Calculated properties

AsBa$_{2}$BiCd in No. 36 by r²SCAN+D3(BJ) => computed largest energy gap near the Fermi level 0.252 eV, computed gap between the highest occupied and lowest unoccupied levels 0.252 eV
LaCr4Al8 in C2/m, Pb substituting for Al (14-fold site), 1 in 16 by PET-OMat-S (machine-learned potential) => substitution energy E$_{sub}$ 1.31 eV
LaPt$_{8}$Sr$_{3}$ in No. 8, neutral C at an interstitial site, 36-atom cell by DFT (PBEsol) => mean density of states in a window of roughly ±0.4 eV centred on E$_{F}$ 0.511 states/eV per atom
InNa$_{4}$ScSe$_{8}$Y$_{2}$ in No. 12 by hybrid DFT (HSE06) => heat of formation -1.64 eV/atom
corundum-type In$_{2}$O$_{3}$ in No. 167, (11$\bar{2}$0)-oriented surface, 11.0 Å film by DFT (r2SCAN) => electron affinity (EA) 5.79 eV; vs expt.: In2O3 (Ia-3): electron affinity 4.5 eV
GeMg$_{2}$O$_{8}$Si$_{2}$ in No. 12, (0 0 1)-oriented surface, 15.2 Å film by hybrid DFT (HSE06) => electron affinity (EA) 3.52 eV
AgAlSe$_{2}$SiTe$_{2}$ in No. 5 by WC (remark: doubtful: it includes the strain energy of another functional's geometry) => enthalpy of mixing ΔH$_{mix}$ from the I$\bar{4}$ end members AgAlSiTe$_{4}$ and AgAlSiSe$_{4}$ 13.38 meV atom⁻¹
Cu$_{3}$Ge in No. 139 by hybrid DFT (HSE06) => computed band gap 0.00 eV
As$_{3}$Au$_{5}$Ba$_{2}$ in No. 115, neutral Au on the Ba site, 30-atom cell, from the pure elements by PET-OMAD-S (machine-learned potential) (remark: doubtful: the cell isn't fully relaxed) => E$_{form}$ 3.40 eV
Ag2IrF6 in P-31m, neutral Ag vacancy, 27-atom cell, from the pure elements by DFT (r2SCAN) (remark: doubtful) => E$_{form}$ 0.27 eV
InNi$_{4}$Y in No. 216 by DFT (r2SCAN) => lattice parameter a 6.989 angstrom; vs expt.: a = 7.034 Å (MgCu4Sn type)
ZrNi6Si4 in P-6m2, Sn substituting for Si (6-fold site), 1 in 12 by r²SCAN+SOC => mean density of states in a window of roughly ±0.4 eV centred on E$_{F}$ 0.485 states/eV per atom
Ga$_{3}$Ge$_{2}$O$_{14}$Pb$_{3}$Sb in No. 150, Cu dopant on a Pb site, 1 in 6 by hybrid DFT (HSE06) (remark: doubtful) => computed largest energy gap near the Fermi level 2.807 eV
Hf$_{3}$N$_{7}$Ti$_{4}$ in No. 160, O dopant on a N site (site 1 of 7), 4.76% O by r²SCAN+SOC => mean density of states in a window of roughly ±0.4 eV centred on E$_{F}$ 0.382 states/eV per atom
Ba2LaFeO6 in Fm-3m by WC (remark: not the ground state) => mean atomic volume 14.6 A^3/atom
HfTaAl4 in F-43m, Sc substituting for Hf, 1 in 4 by revTPSS => mean density of states in a window of roughly ±0.4 eV centred on E$_{F}$ 0.419 states/eV per atom
Co$_{2}$FeSi in No. 225, Pt dopant on a Fe site, 12.5% Pt by DFT (r2SCAN) => mean density of states in a window of roughly ±0.4 eV centred on E$_{F}$ 0.333 states/eV per atom, spin polarisation in the vicinity of the Fermi level -12.81 %, net spin magnetic moment per cell 44.23 Bohr magnetons, maximum local spin moment 3.130 Bohr magnetons
CdMgSeTe in No. 9 by optB86b-vdW (remark: doubtful: it includes the strain energy of another functional's geometry) => heat of formation -0.76 eV/atom
Mo$_{3}$Nb$_{2}$Ta in No. 51 by HSE12s+SOC => computed band gap 0.00 eV
AsSbU in No. 129, La dopant on a U site, 1 in 8 by DFT (PBEsol) => lattice parameter a 4.104 angstrom, cell parameter along the c axis 8.263 angstrom, average bond length at the dopant site (9 nearest neighbors) 3.109 angstrom, volume change per atom 1.833 %
Al$_{2}$As$_{3}$Ga$_{3}$N$_{2}$ in No. 160 by DFT (PBEsol) => mean atomic volume 17.6 A^3/atom
thortveitite-type In2Ge2O7 in C2/m, Ca substituting for In, 1 in 6 by hybrid DFT (HSE06) => computed largest energy gap near the Fermi level 2.568 eV, computed gap between the highest occupied and lowest unoccupied levels 1.333 eV, net spin magnetic moment per cell 1 Bohr magnetons, maximum local spin moment 0.488 Bohr magnetons; vs expt.: undoped In2Ge2O7 (C2/m): band gap 4.43 eV
1T-PtS$_{2}$ in No. 164, Fe dopant on a Pt site, 5.56% Fe by hybrid DFT (HSE06) (remark: doubtful: a hybrid seldom loses a moment, so this one has probably kept a false state from its start) => computed largest energy gap near the Fermi level 0.678 eV, net spin magnetic moment per cell 0.000 Bohr magnetons, maximum local spin moment 1.283 Bohr magnetons; vs expt.: undoped PtS2 (P-3m1): band gap 0.95 eV
GaGeY in No. 156, neutral missing Y atom, 24-atom cell by optB88-vdW => mean density of states in a window of roughly ±0.4 eV centred on E$_{F}$ 0.291 states/eV per atom
AlBe$_{2}$GaN$_{6}$Si$_{2}$ in No. 1 by hybrid DFT (HSE06) => computed band gap 6.14 eV
YNb2Ru3 in P4/mmm, (110) surface, 8.9 Å film by PET-OMAD-S (machine-learned potential) => E$_{surf}$ 1.92 J/m^2
AgInSe$_{2}$ in No. 160 by vdW-DF-C09 => mean density of states in a window of roughly ±0.2 eV centred on E$_{F}$ 0.190 states/eV per atom, ⟨v$_{F}$⟩ 2.684 10⁵ m/s
Co$_{3}$Cu in No. 166, (11$\bar{2}$0)-oriented surface, 4.9 Å film by DFT (r2SCAN) => magnetization M 1.42 μB/atom
BS$_{3}$Tl$_{3}$ in No. 11, Al dopant on a B site, 1 in 4 by rVV10 => computed largest energy gap near the Fermi level 0.974 eV, computed gap between the highest occupied and lowest unoccupied levels 0.974 eV
MgRh4Se8 in F-43m by DFT (LDA) => mean density of states in a window of roughly ±0.4 eV centred on E$_{F}$ 0.638 states/eV per atom
InN$_{6}$Sc$_{4}$Y in No. 6, neutral missing N atom (next to 2 In, 3 Sc and 1 Y), 24-atom cell, from the pure elements by OFR2 (remark: doubtful: it includes the strain energy of another functional's geometry) => E$_{form}$ 2.75 eV
AsGa$_{2}$In$_{5}$Sb$_{6}$ in No. 8, Pb dopant on a Ga site (next to 1 As and 3 Sb), 1 in 6 by vdW-DF2 (remark: doubtful: it includes the strain energy of another functional's geometry) => substitution energy E$_{sub}$ 0.47 eV